Calculated properties

When unstrained As2CdGe (chalcopyrite, I-42d) is measured, the density is 5.6 g/cm³ (298 K, crystalline). Within DFT (PBE), As2CdGe (Amm2, No. 38) (+1% biaxial strain parallel to (001)) is found to have a unit-cell parameter a of 8.567 angstrom, a b-axis length of 8.470 angstrom, a c-axis lattice parameter of 11.93 angstrom, a mass density of 5.138 g/cm3, a ⟨d_NN⟩ of 2.523 angstrom and a shortest center-to-vertex distance in the Ge coordination polyhedron of 2.463 angstrom.